At the r²SCAN, at 300 K with vibrations level, CeMgZr3N6 (space group P21/m) shows a r2SCAN volume at 300 K including vibrational effects of 12.70 Å³ per atom.
At the r²SCAN, at 300 K with vibrations level, TiTaAuN (space group P-3m1) shows a r2SCAN volume at 300 K including vibrational effects of 14.09 Å³ per atom.